We ran PBEsol on the band of the O-H stretch of hydrogen-bonded OH bonded to Si (the higher in wavenumber of 2 such; one mode per cell) at the reacting site after the step Mg-O-H* + Hf(NMe2)4 → Mg-O-Hf(NMe2)3* + HNMe2 (earlier: MgCp2 binds at O-H and loses Cp as CpH, then H2O replaces the grafted group's Cp with OH, releasing CpH) on α-cristobalite SiO<sub>2</sub>(101) surface with 4.9 single silanol groups per nm² (cell area 1.6 nm²) (remark: the product may have lower forms) and found that its mean length of the stretching bonds is 0.991 Å. We ran r2SCAN+rVV10//rev-vdW-DF2 on the fragmentation of surface-bound Al(C<sub>2</sub>H<sub>5</sub>)<sub>3</sub> into Al(C<sub>2</sub>H<sub>5</sub>)<sub>2</sub> and C<sub>2</sub>H<sub>5</sub> adsorbates on Al-terminated θ-CuAl<sub>2</sub>(001) after preadsorption of 6.2 × 10¹⁴ C<sub>2</sub>H<sub>5</sub>/cm² (surface cell area 1.46 nm²) (remark: the same calculation in rev-vdW-DF2 missed its lab check on clean surfaces' barriers; the surface itself rearranges; the layer has a lower arrangement that the search missed; the layer rearranges into a higher form than its reference, and a lower one may exist) and found that its activation barrier from the adsorbed reactant is 1.75 eV. We ran r2SCAN on Ca on Hf's site next to S on O's site in monoclinic HfO2 (P21/c) (charge +2, on the O site with 3 Hf at 2.04 to 2.14 Å) and found that its Bader charge of O (one atom 1.4 Å from the defect's centre) is -1.28 e, its Bader charge of O (one atom 1.6 Å from the defect's centre) is -1.25 e, its Bader charge of Hf (one atom 2.7 Å from the defect's centre) is 2.58 e, its Bader charge of O (one atom 2.8 Å from the defect's centre) is -1.35 e, its Bader charge of O (one atom 3.0 Å from the defect's centre) is -1.34 e and its Bader charge of O (one atom 3.1 Å from the defect's centre) is -1.35 e. When Mo solute in cubic AlSc (Pm-3m) (chemical-potential range limited by precipitation of the pure elements or by vacancies forming spontaneously, without other compounds as competing phases) is calculated with RPBE on r2SCAN geometries (remark: the same calculation in r2SCAN missed its lab check; this route is in doubt), the equilibrium activation energy of diffusion by Sc vacancies, from its most stable site (Sc-rich) is 4.60 eV, the equilibrium activation energy of diffusion by Al vacancies, from its most stable site (Sc-rich) is 3.10 eV, the equilibrium activation energy of diffusion by Sc vacancies, from its most stable site (Al-rich) is 2.00 eV and the equilibrium activation energy of diffusion by Al vacancies, from its most stable site (Al-rich) is 3.97 eV. When a Be-on-In substitution in zinc-blende InP (charge -1, Td symmetry, local vibrational mode: the 2nd highest of 2, 3-fold degenerate, in a phonon gap) is calculated with r2SCAN, the share of the mode's kinetic energy (on a P 2.28 Å from the defect's Be, the highest in share of 4 such) is 0.16, the share of the mode's kinetic energy (on a P 2.28 Å from the defect's Be, the 2nd highest in share of 4 such) is 0.16, the share of the mode's kinetic energy (on a P 2.28 Å from the defect's Be, the 3rd highest in share of 4 such) is 0.16, the share of the mode's kinetic energy (on a P 2.28 Å from the defect's Be, the 4th highest in share of 4 such) is 0.15 and the share of the mode's kinetic energy (on the defect's Be) is 0.13. We ran DD-PBE0 on HSE06 geometries on H in an interstitial position next to a Mg-on-B substitution in cubic BN (F-43m) (charge +1, spin 1/2, about Cs symmetry, nucleus: Mg with 4 N at 1.83 to 1.86 Å, part of the defect, 1.86 Å from the atom with the most spin) (remark: probably depends on the cell's size; the isotropic part lacks core polarization) and found that its isotropic ²⁵Mg hyperfine coupling a is 9.20 MHz and its axial ²⁵Mg hyperfine coupling b (A∥ = a + 2b) is -2.89 MHz. We ran r2SCAN+rVV10 on layered hexagonal AlN co-doped with 25 cat% Be and 25 cat% Sn, held flat (fully relaxed, single Al<sub>24</sub>Be<sub>12</sub>Sn<sub>12</sub>N<sub>48</sub> SQS) and found that its volume per cation site is 21.16 Å³ and its c/a ratio is 1.408. We ran r2SCAN on an O atom (bonded to 2 In and 2 Zn at 2.05 to 2.20 Å) in amorphous In-Zn oxide (In:Zn = 1:2) (defect-free, quenched sample 3) (remark: such values missed their lab check; a learned potential made the glass) and found that its quadrupole coupling C_Q of ¹⁷O is 2.36 MHz and its field-gradient asymmetry η is 0.61.